Compound, Space group, Functional, Remark, Highest Γ-point phonon frequency [cm^-1]
intermetallic V2Pt3Pd, Cmmm, MACE-MPA-0 (machine-learned potential), without LO-TO splitting, 211
intermetallic Rh2Sn3, P6_3/mmc, PET-MAD-S 1.6 (machine-learned potential), without LO-TO splitting, 195
Nb3HfC2N2, Cm, DFT (PBEsol), without LO-TO splitting, 724
intermetallic Ag3Cu7, P4/mmm, EAM (force field), doubtful: it relaxed to a cell whose proportions differ from the given one's by over 8%; without LO-TO splitting, 250